Computed values

Sr2Ag5Zn5 (space group Pmmm, #47), calcium incorporated on the strontium sublattice (next to 10 Ag and 8 Zn), sublattice concentration 1/4 by r2SCAN meta-GGA => cell parameter a 4.482 Å, unit cell dimension b 5.413 Å, lattice parameter c 9.709 Å, average distance from the dopant site to its 18 nearest neighbors 3.431 Å, volume change per atom -1.338 %
InGa3Al2P6 (space group C2, #5) by HSE06 hybrid DFT => heat of formation -0.55 eV per atom